Calculated properties

A Ga atom (bonded to 5 O; 2.58 Å from the defect) at interstitial H (charge -1; as a hydroxyl; nearest metals Ga at 2.6 Å, Ga at 2.6 Å, Ga at 2.7 Å, Ga at 2.8 Å and Ga at 3.0 Å) in amorphous In-Ga oxide (In:Ga = 1:5) was studied in r2SCAN (remark: not checked against measurements; a learned potential made the glass; metals trap two of the electrons, and in HSE06 such forms are almost never as stable as charge +1; includes a lasting rearrangement of the glass; without the cell's charged background, about 0.2 eV higher per unit of positive charge; with the core hole its sign may differ), where its initial-state Ga 1s binding-energy shift (relative to its element's mean in the defect-free film) equals -0.12 eV and its initial-state Ga 1s binding-energy shift (relative to the same atom without the defect) equals 0.39 eV.

Pt in place of one Ni atom 1.7 Å below the ferromagnetic Ni(100) surface was studied in r2SCAN+rVV10 on rescaled rev-vdW-DF2 geometries (remark: the same calculation in rev-vdW-DF2 missed its lab check on pure metals), where its substitution energy (Pt taken from solid Pt, Ni returned to ferromagnetic solid Ni) equals -0.17 eV and its segregation energy (from the like site 5.2 Å deep, negative if this site is favored) equals 0.04 eV.